{"formula": "non-crystalline HfO₂ with 6.7 surface OH groups per square nanometer", "case": "reaction O-H* + HfCl4 → O-HfCl3* + HCl at a full inhibitor layer of ethanol (bound by EtOH + OH* → C2H5O* + H2O; 5.9 per nm²), less one molecule per cell,, 1.19 nm² periodic slab, gas held at 10 Pa", "xc": "transition-state theory on r²SCAN+rVV10", "remark": "not checked against measurements; one patch of a glass that a learned potential made; with estimated vibrations", "log10(A / s⁻¹) for the reaction from the adsorbed state at 250 °C": 11.4, "log10 of the rate constant from the adsorbed state in s⁻¹ at 250 °C": 2.8}
{"formula": "bare Ge(100) slab with p(2×2) dimer buckling", "case": "I atom (bonded to Ge of the surface) of reacted SiH2I2 (split into H2ISi (on Ge) and I (on Ge)), surface coverage 0.78 nm⁻²", "xc": "r²SCAN ΔSCF on r²SCAN+rVV10 geometries", "remark": "not checked against measurements; other products may be lower", "I 3d5/2 core-level shift with respect to Si-bound I in gaseous SiH₂I₂ [eV]": -2.58, "I 3d5/2 CLS in the initial-state approximation, relative to I bonded to Si in isolated SiH₂I₂ molecules [eV]": -0.40, "I 3d5/2 BE shift due to final-state effects, referenced to I bound to Si in SiH₂I₂ vapor [eV]": -2.18}
{"formula": "H₁₂Si₁₀₈ model of a-Si:H with 10% H", "case": "reaction Si-Si + HF → Si-F + H-Si of one molecule with one Si-Si bond, at one representative 2.36 Å bond, attacked Si coordinated to 4 Si, leaving Si coordinated to 4 Si at 88°, 102° and 111° to that bond", "xc": "rev-vdW-DF2 on r²SCAN+rVV10 geometries", "remark": "not checked against measurements; a learned potential made the glass; some cells of the glass have a lower form", "initial-state energy (molecule next to the bond) referenced to the free gas and the bare glass [eV]": 0.62}
{"formula": "loss of one N atom from adsorbed NCHCHN to the Al/Ni-terminated NiAl(110) surface, leaving CHCHN* and N*", "xc": "r²SCAN+rVV10//rev-vdW-DF2", "remark": "the same calculation in rev-vdW-DF2 missed its lab check", "ETS − EIS, with the adsorbed reactant as initial state [eV]": 1.80}
{"formula": "adsorbate-free AlN(10-10)", "case": "reaction Hf(NMe2)4 → Hf(NMe2)3* + NMe2* (dissociative adsorption), 0.93 nm² supercell", "xc": "r²SCAN+rVV10", "remark": "crowded by its periodic images; the saddle covers only a later part of the step", "Bader charge on the reacting Al atom in the transition state [e]": 2.49, "Bader charge on the reacting Hf atom in the transition state [e]": 2.44}
{"formula": "clean Ru(0001)", "case": "surface Ru atom (bonded to 9 Ru, and to C of the adsorbate; level with the adsorbate-free surface's top heavy atom; one of 3 alike) beside reacted ZnMe2 (split into CH3Zn (on Ru) and CH3 (on Ru)), surface coverage 0.99 nm⁻²", "xc": "r²SCAN on r²SCAN+rVV10 geometries", "remark": "other products may be lower", "Bader atomic charge q(Ru) in the electronic ground state [e]": 0.07, "Bader charge on core-ionised Ru, counting the hole's positive charge [e]": -0.22}
{"formula": "an O vacancy near the interface of amorphous HfO2 on amorphous Al2O3", "case": "0.5 Å into the amorphous Al2O3 from interface 2, at a site bonded to 2 Al + 1 Hf", "xc": "DFT-HSE06", "remark": "one site in one model; a metastable level; a nearby site is lower; a lower state of another sort isn't counted; not converged with the cell's size; a lower structure may be missing; this method missed its lab check; includes rebonding", "vertical charge transition level above the VBM of amorphous HfO₂ (charge +2 → +1) [eV]": 5.18, "E(q = +1, geometry of q = +2) − E(q = +1, relaxed geometry) [eV]": 2.14, "vertical charge transition level above the VBM of amorphous HfO₂ (charge +1 → +2) [eV]": 0.50, "E(q = +2, geometry of q = +1) − E(q = +2, relaxed geometry) [eV]": 2.53, "configuration-coordinate difference ΔQ between the +2 and +1 charge states [amu^½ Å]": 9.2}
{"formula": "B-substituted AlN in the rocksalt structure (B cation-site fraction 6.25%)", "case": "σ = 0, single SQS configuration, Al₄₅B₃N₄₈", "xc": "HSE06 on r²SCAN+rVV10 geometries", "remark": "the same calculation in r2SCAN+rVV10 missed its lab check", "relative energy (wurtzite phase = 0) [meV per formula unit]": 350.2}